Calculated properties

## BaSeF (C2/m, No. 12)
r2SCAN results
B0: 44 GPa

## LaLuCu₂W₄O₁₆ (P1, No. 1)
HSE06 results
V/N: 13.0 A^3/atom

## SrCu₆Ga₆ (Immm, No. 71)
r2SCAN results
ΔEf: -0.21 eV atom⁻¹

## mitrofanovite Pt3Te4 (R-3m)
r2SCAN+D4 results
net magnetic moment μ: 0.00 Bohr magnetons per atom

## Hf₈PTe₇Se₃₂ (C2/m, No. 12)
vdW-DF-cx results
V/N: 25.6 A^3/atom

## Be₂Ge₂As₃P (C2, No. 5)
HSE06 results
calculated smallest direct gap: 1.71 eV
calculated Eg^SOC: 1.24 eV

## V(SH)S (P21/m), (001) surface
r2SCAN results
surface energy γ: 0.08 J m⁻²

## CaLa₃Pt₂ (Pmc2₁, No. 26)
r2SCAN results
V/N: 28.6 A^3/atom

## TiSi₂O₆ (C2/c, No. 15)
DD-r2SCANH results
calculated band gap Eg: 6.76 eV

## defect chalcopyrite HgIn₂Te₄, Zn_In defect
the study of a defect (r2SCAN+rVV10, against HSE06's band edges) results
E_f(defect) at EF = (EV + EC)/2 for the most favorable chemical potentials: 0.26 eV

## DyCd₅ (Cmmm, No. 65)
r2SCAN results
remark: 4f levels left out
calculated band gap Eg: 0.00 eV

## YZnSn (P63/mmc)
r2SCAN+rVV10 results
ΔEf: -0.71 eV atom⁻¹

## Cd₄TeS₃ (R3m, No. 160)
the study of doping limits (r2SCAN+rVV10, against HSE06's band edges) results
n-type pinning energy below the CBM: -0.53 eV
p-type pinning level E_pin − E_VBM: -0.72 eV
max(n-type doping limit below CBM, p-type doping limit above VBM): -0.53 eV

## CaMg₆Ga₂ (P4/mmm, No. 123)
r2SCAN results
V/N: 22.7 A^3/atom

## MgZn3Se4 (I-42m), Li on Mg's site
the study of a defect (r2SCAN, against HSE06's band edges, with one trapped carrier's self-interaction removed) results
E_f(defect) at EF = (EV + EC)/2 for the most favorable chemical potentials: 0.01 eV

## Cr₂GaN (P6₃/mmc, No. 194), (10-10) surface plane
r2SCAN results
adsorption energy of the undissociated H₂ molecule with the r²SCAN meta-GGA: -0.22 eV

## CdMnCr₄S₈ (F-43m, No. 216)
HSE06 results
calculated band gap Eg: 1.97 eV

## LaPdSb₂ (P4/nmm, No. 129)
r2SCAN results
net magnetic moment μ: 0.00 Bohr magnetons per atom

## LaScAl₄ (R-3m, No. 166), (11-26) surface plane
r2SCAN+rVV10 results
surface energy γ: 1.39 J m⁻²

## Ag₂SnSe₂S (Cmc2₁, No. 36)
HSE06+D3 results
ΔEf: -0.27 eV atom⁻¹

## Nb₃GaC (Cmcm, No. 63)
r2SCAN results
B0: 209 GPa

## Ta₃C (R-3m, No. 166)
PBEsol results
shear modulus: 52 GPa
E-modulus: 147 GPa

## Tl-2212 (Tl₂Ba₂CaCu₂O₈)
r2SCAN results
shear modulus: 38 GPa
E-modulus: 100 GPa

## CdC₂S₂O₆F₆ (R-3, No. 148)
HSE06+D3 results
net magnetic moment μ: 0.00 Bohr magnetons per atom

## BiSb₇Te₁₂ (C2/m, No. 12)
HSE06 results
calculated band gap Eg: 0.48 eV

## α-PbO2-type GeO₂
r2SCAN results
net magnetic moment μ: 0.00 Bohr magnetons per atom

## NbIr (Pmma, No. 51)
r2SCAN results
shear modulus: 94 GPa
E-modulus: 254 GPa
lab value: NbIr (L1_0, P4/mmm): Young's modulus 268 GPa

## In₂AlP₃ (Imm2, No. 44)
HSE06 results
calculated smallest direct gap: 2.19 eV
calculated Eg^SOC: 2.18 eV

## Zn₂Al₂S₅ (P2₁, No. 4)
G0W0 with spin-orbit coupling results
calculated band gap Eg: 4.82 eV

## TiIr₃Al₂ (P-3m1, No. 164)
r2SCAN results
V/N: 14.0 A^3/atom

## Ti₁₆C₅N₃ (Cm, No. 8), (2 0 1) surface plane
the study of adsorption in HSE06 (starting from r2SCAN's structures) results
remark: on one of two sides that nearly tie
HSE06 ΔE_ads(H): -1.49 eV

## Co7PdSi16 (Fm-3m)
r2SCAN results
shear modulus: 73 GPa
E-modulus: 194 GPa